cubic sodium tetraselenoantimonate | HSE06@PBE | calculated band gap: 1.86 eV